Simulation summary

Task: estimate the DD-PBE0 on HSE06 geometries result for a Fe_i center in 4H-SiC (polytype: 4H, defect charge: -1, total spin: 1/2, approx. defect point group: C1).
Answer: spin population summed over all C atoms 0.13 electrons, spin population summed over all Fe atoms 0.88 electrons and spin population summed over all Si atoms -0.01 electrons

Q: What does RPBE//r2SCAN+rVV10 give for the reaction Mg-O-H* + HfCl4 → Mg-O-HfCl3* + HCl (next cycle's ligand exchange; following O-H* + MgCp2 → O-Mg(C5H5)* + CpH and then O-Mg(C5H5)* + H2O → O-Mg(OH)* + CpH; the grafted Mg is bonded to two O and one OH of the surface) on α-cristobalite SiO2(101) with 4.9 single silanols per nm² (1.63 nm² cell) (remark: not checked against measurements; the reference surface relaxed to a lower form)?
A: The reaction energy ΔE, separated reactants → separated products, at the most favorable site found is 0.11 eV.

Q: What does scalar-relativistic r2SCAN give for a single gas-phase pair of neutral Si and Cr atoms (lowest electronic state found, head-on collision, vs. center-of-mass energy) (remark: not checked against measurements)?
A: The turning-point distance for a collision energy of 1 eV is 1.711 Å, the turning-point distance for a collision energy of 3 eV is 1.596 Å, the turning-point distance for a collision energy of 10 eV is 1.388 Å, the turning-point distance for a collision energy of 30 eV is 1.158 Å, the turning-point distance for a collision energy of 100 eV is 0.908 Å and the turning-point distance for a collision energy of 300 eV is 0.674 Å.

Task: estimate the r2SCAN result for an O atom (bonded to 1 In and 2 Ga; 3.71 Å from the defect) at interstitial H (charge +1; as a hydroxyl; nearest metals Ga at 2.4 Å, Ga at 2.5 Å, Ga at 2.8 Å, Ga at 2.8 Å and In at 3.2 Å) in amorphous InGaZnO_x (In/Ga/Zn molar ratio 2/3/1) (remark: not checked against measurements; a learned potential made the glass; without the cell's charged background, about 0.2 eV higher per unit of positive charge; with the core hole its sign may differ).
Answer: O 1s XPS binding energy shift (initial-state approximation) referenced to the mean of all O sites in the defect-free film -0.32 eV and ΔE_B(O 1s, initial state) with respect to the same site in the defect-free cell 0.09 eV

Task: estimate the r2SCAN result for an O atom (bonded to 4 In; 3.58 Å from the defect) at an O vacancy holding one H (charge -1; as H on metal; the missing O was bonded to 2 In, 1 Ga and 1 Zn; nearest metals Zn at 1.8 Å, In at 1.8 Å, Zn at 2.5 Å, In at 2.7 Å and In at 3.5 Å) in amorphous InGaZnO_x (In/Ga/Zn molar ratio 4/1/1) (remark: such values missed their lab check; a learned potential made the glass; it may ionize in a larger cell; metals trap two of the electrons, and in HSE06 such forms are almost never as stable as charge +1).
Answer: electric quadrupole coupling constant C_Q of the O-17 nucleus 2.34 MHz and electric-field-gradient (EFG) asymmetry η 0.70

Q: What does RPBE on rescaled r2SCAN geometries give for one carbon atom captured by a single vacancy in Nb (Im-3m) (nearest neighbors of C: 6 Nb) (remark: not checked against measurements)?
A: The E_b of interstitial C to the vacancy (no ZPE, E_b > 0 for attraction) is 0.36 eV and the C–vacancy binding energy (relative to interstitial C, positive for attraction, with r2SCAN ZPE correction) is 0.37 eV.

Q: What does a collision-limit estimate on r2SCAN-D4//PBE0-D3(BJ) give for the gas-phase reaction InMe2(OtBu) → InMe(OtBu) + Me (remark: not checked against measurements)?
A: The log10 of an upper bound on the high-pressure rate constant in s⁻¹ at 200 °C is -7.0, the log10 of an upper bound on the high-pressure rate constant in s⁻¹ at 300 °C is -2.6 and the log10 of an upper bound on the high-pressure rate constant in s⁻¹ at 400 °C is 0.4.

Q: What does unimolecular rate theory on CCSD(T)//PBE0-D3(BJ) give for gaseous MoO3 (10 Pa partial pressure, N2 buffer gas at 100 Pa) (remark: the same calculation in ωB97M-V missed its lab check on main-group rates; a large T1 diagnostic)?
A: The upper bound on the total one-step unimolecular decomposition rate constant, as log10(k/s⁻¹), at 100 °C is -65.6, the upper bound on the total one-step unimolecular decomposition rate constant, as log10(k/s⁻¹), at 200 °C is -49.0, the upper bound on the total one-step unimolecular decomposition rate constant, as log10(k/s⁻¹), at 300 °C is -38.2 and the upper bound on the total one-step unimolecular decomposition rate constant, as log10(k/s⁻¹), at 400 °C is -30.7.

Task: estimate the r2SCAN+rVV10 result for an unsupported 5-cation-layer (111) slab cleaved from ferroelectric o-HfO2 (Pca21) (polarization along c, H2O adsorbed on both sides, 4 per side per 45 Å² surface cell) (remark: not checked against measurements).
Answer: polar displacement at the film center normalized to the bulk value (along the bulk polar direction) 73 %, absolute in-plane polar displacement of the cations with respect to the anions at mid-film 0.212 Å and out-of-plane cation displacement relative to the anions at the slab centre (towards the positive face) 0.065 Å

Task: estimate the transition-state theory on RPBE//r2SCAN+rVV10 result for the etch step (*Si)SiH2(OH) + HCl(g) → *SiH + SiH2Cl(OH)(g) (HCl breaking the last Si-Si back bond) on H-covered Si(111) with one adatom bound to each topmost Si (supercell cross-section 1.15 nm²) (remark: r2SCAN+rVV10 missed its lab check on barriers).
Answer: log₁₀ of the barrier-crossing rate (s⁻¹ per free site) from the gas phase at 25 °C and 1 Torr -24.2, log₁₀ of the barrier-crossing rate (s⁻¹ per free site) from the gas phase at 250 °C and 1 Torr -12.9 and log₁₀ of the barrier-crossing rate (s⁻¹ per free site) from the gas phase at 600 °C and 1 Torr -6.8

Q: What does optB88-vdW//rev-vdW-DF2 give for the dissociation of AlH(N(CH3)3)* into Al(N(CH3)3)* and H* on Al/Sc-terminated Al3Sc(111) (remark: the same calculation in rev-vdW-DF2 missed its lab check)?
A: The activation barrier relative to the adsorbed reactant is 0.33 eV.

Task: estimate the LAK on r2SCAN geometries result for an In atom (neighbours O at 2.11, 2.13, 2.14 and 2.22 Å; nearest metal Ga at 3.14 Å; 1.69 Å from the defect) with the most spin in its sphere at an O vacancy holding one H (charge 0; as H on metal; the missing O was bonded to 1 In, 1 Ga and 2 Zn; nearest metals In at 1.7 Å, In at 2.2 Å, In at 2.3 Å, Zn at 2.9 Å and Ga at 3.4 Å) in amorphous InGaZnO_x (In/Ga/Zn molar ratio 4/2/3) (remark: not checked against measurements; a learned potential made the glass; the isotropic part lacks core polarization; this form is never the stable one in HSE06).
Answer: isotropic hyperfine constant A_iso of ¹¹⁵In 2249 MHz, principal ¹¹⁵In hyperfine coupling constant of least magnitude 2160 MHz, principal hyperfine parameter A_ii of ¹¹⁵In (second largest in magnitude) 2163 MHz and largest-magnitude principal value of the ¹¹⁵In hyperfine tensor 2425 MHz

Q: What does ωB97M-V//ωB97X-D3(BJ) give for the gas-phase dissociation GeH2(vinyl)⁺ → GeH2 + C2H3⁺ (remark: not checked against measurements)?
A: The reaction energy for dissociation at 0 K is 3.86 eV.

Q: What does DD-PBE0 on HSE06 geometries give for a Cu_Ge center in tetragonal GeO2 (charge -1, spin 1, about D2h symmetry, nucleus: Cu with 6 O at 1.94 to 1.96 Å, part of the defect and with the most spin) (remark: not checked against measurements)?
A: The C_Q(⁶³Cu) is -12.0 MHz.

Q: What does PBE0-D3(BJ)/SMD//B3LYP-D4 with no outer waters give for the reaction [WO4]²⁻ + C6H6O2 ⇌ [WO3(C6H4O2)(H2O)]²⁻ in aqueous solution (ligand, in any protonation state: catecholate) (remark: not checked against measurements, and ωB97M-V/SMD's mean absolute error on binding constants is 8.1 log units)?
A: The log K at 25 °C is 1.3.

Task: estimate the HSE06 result for wurtzite GaN with Ca on 16.7% of the cation sites and Ti on 16.7% of the cation sites (stress-free, one quasi-random Ga32Ca8Ti8N48 cell) (remark: the same calculation in r2SCAN+rVV10 missed its lab check).
Answer: ion-clamped dielectric constant perpendicular to c 5.54 and out-of-plane optical dielectric constant (parallel to c) 5.65

Task: estimate the r2SCAN+rVV10 result for CO adsorbed at the bare (110) facet of NiAl (intact molecule, surface coverage 1.08 nm^-2).
Answer: shortest interfacial C-Ni bond, adsorbate C to substrate Ni 1.75 Å and maximum change in C–O bond length upon adsorption 0.020 Å

Task: estimate the HSE06 result for a Ru_Al center in α-AlF3 (atoms exchanged with reservoirs of the pure elements) (remark: a hybrid suits this metal reservoir poorly; not checked against measurements).
Answer: E_form (E_F at midgap) 8.01 eV, thermodynamically stable charge state at E_F = E_VBM + E_g/2 0.00 e, formation energy at the VBM for charge state +2 2.81 eV, formation energy at the VBM for charge state +1 4.26 eV, formation energy at the VBM for charge state 0 8.01 eV and formation energy at the VBM for charge state -1 14.78 eV

Task: estimate the transition-state theory on rev-vdW-DF2//r2SCAN+rVV10 result for the reaction [C4H9O3P]H* + Hf(MeCp)2Me(OMe) → [C4H9O3P]Hf(MeCp)2(OMe)* + CH4 (Hf(MeCp)2Me(OMe) = methoxo(methyl)bis(methylcyclopentadienyl)hafnium) at a full inhibitor layer of butylphosphonic acid (bound by BuPO3H2 → PC4H10O3* + ½ H2; 5.4 per nm²), less one molecule per cell, on bare Cu(111) (1.48 nm² cell, gas at 10 Pa) (remark: not checked against measurements; the reference layer relaxed to a lower form; with estimated vibrations).
Answer: Arrhenius activation energy at 250 °C, relative to the adsorbed state 2.41 eV, log10 k_fwd (k_fwd in s⁻¹, adsorbed reactant) at 250 °C -11.6, log10(k_rev/s⁻¹) at 250 °C 6.6 and log10 of the reactive sticking probability at 250 °C -26.4

Q: What does HSE06 on r2SCAN geometries give for an O atom (bonded to 2 In and 1 Zn; 3.18 Å from the defect) at interstitial H (charge -1; as H on metal; nearest metals In at 1.8 Å, Zn at 2.3 Å, Zn at 2.7 Å, Zn at 2.9 Å and Zn at 3.0 Å) in amorphous oxide of In and Zn in the atomic ratio 1:1 (remark: such values missed their lab check; a learned potential made the glass; usually not the lowest form at this charge; includes a lasting rearrangement of the glass)?
A: The electric quadrupole coupling constant C_Q of the O-17 nucleus is 3.76 MHz.

Task: estimate the B2GP-PLYP-D3(BJ)//ωB97X-D3(BJ) result for e + HNiPr2 → H + (CH3)2CHNHC(CH3)2+ + 2e (dissociative ionization, gas phase) (parent molecule: diisopropylamine) (remark: this method's mean absolute error is over its lab check's limit).
Answer: reaction threshold energy from thermochemistry at 0 K 8.48 eV

Task: estimate the PBE0-D3(BJ)//ωB97X-D3(BJ) result for gaseous VO2Cl (name: chlorodioxovanadium) (remark: not checked against measurements; the double hybrid and the other functionals disagree).
Answer: vertical IP 11.45 eV, adiabatic IP 11.01 eV and VDE of the anion 3.40 eV

Q: What does ωB97M-V/SMD//B3LYP-D4 give for wet-chemical oxidation of the Ge–Ge bond in the germanium model GeH(GeH3)F-GeH3 with aqueous H2O2 as the oxidant (explicit solvation by 3 extra waters, 1 molar etchant, oxidation in more than one elementary step) (remark: this method missed its lab check)?
A: The Gibbs energy change ΔG for forming the prereaction complex from the separated reactants at 25 °C is 25.9 kJ/mol, the Gibbs free energy of the intermediate (adduct) relative to the separated reactants at 25 °C is 72.8 kJ/mol, the Gibbs energy of the second transition state relative to the separated reactants (2 Ge-O bonds form, Ge-Ge breaks and O-O breaks, 25 °C) is 132.8 kJ/mol and the G(product complex) − G(separated reactants) at 25 °C is -352.1 kJ/mol.

Task: estimate the PBE0-D3(BJ)//ωB97X-D3(BJ) result for the gas-phase dissociative ionization e⁻ + SiO(OH)2 → SiO(OH) + OH⁺ + 2 e⁻ (remark: not checked against measurements).
Answer: reaction threshold energy from thermochemistry at 0 K 18.16 eV